{"formula": "Pd6 Zn1 Zr1", "sg": "P4/mmm, No. 123", "xc": "DFT-r2SCAN", "net magnetization [Bohr magnetons per atom]": 0.00}
{"formula": "Fe1 Li4 Nb1 O12 W2", "sg": "P1, No. 1", "xc": "r2SCAN+U", "net magnetization [Bohr magnetons per atom]": 0.00}
{"formula": "Dy2PtSi3", "sg": "Fmmm", "xc": "DFT-r2SCAN", "remark": "4f moments left out", "net magnetization [Bohr magnetons per atom]": 0.00}
{"formula": "Ca5 Hg3", "sg": "I4/mcm, No. 140", "xc": "r2SCAN+rVV10", "net magnetization [Bohr magnetons per atom]": 0.00}
{"formula": "Pt3 Sc2 Sr1", "sg": "Pnma, No. 62", "xc": "DFT-r2SCAN", "net magnetization [Bohr magnetons per atom]": 0.00}
{"formula": "Nb8 O32 Pr7 Sc1", "sg": "C2, No. 5", "xc": "DFT-HSE06", "remark": "4f moments left out", "net magnetization [Bohr magnetons per atom]": 0.00}
{"formula": "B2 Sr1", "sg": "P6/mmm, No. 191", "xc": "DFT-r2SCAN", "net magnetization [Bohr magnetons per atom]": 0.00}
{"formula": "Ga1 Li3 Ni1", "sg": "R3m, No. 160", "xc": "DFT-r2SCAN", "net magnetization [Bohr magnetons per atom]": 0.00}